Computed values

We ran DFT (r2SCAN) on α-aluminum fluoride and found that its highest zone-centre vibration of the computed cell is 700.3 cm⁻¹. When KIF2 (P63/mmc) (+1.5% biaxial strain in the (10-10) plane) is calculated with PET-MAD-S 1.6 (machine-learned potential), the lowest optical phonon at the zone centre (negative if imaginary) is -34.79 cm⁻¹.